Calculated properties

Calculations on the dibarium ferrite(111) surface [Ama2, orthorhombic] with r2SCAN yield a surface energy of 0.79 J/m².

With r2SCAN, we obtain for the ordered Zr₀.₅Ti₀.₅CrGe(111) surface [Pmn2₁, orthorhombic] a surface energy of 1.90 J/m².

With r2SCAN, we obtain for the AsCCr₃(130) surface [Cmcm, orthorhombic] a surface energy of 1.13 J/m².

Calculations on the rhombohedral BFO(011̄2) surface [R3c, rhombohedral] with r²SCAN+U yield a surface energy of 0.72 J/m².